Simulation summary

ωB97M-V//ωB97X-D3(BJ) predicts that the gas-phase dissociation Zr(NEtMe) → Zr + NEtMe (remark: not checked against measurements; a ground state's spin is unsure; an atom's spin-orbit lowering may be too small) has a BDE at 0 K of 3.38 eV. ωB97M-V//ωB97X-D3(BJ) predicts that the gas-phase dissociative electron attachment e⁻ + TaF4(NHMe) → TaF3(NHMe)⁻ + F (remark: not checked against measurements) has a reaction threshold energy from thermochemistry at 0 K of 4.78 eV.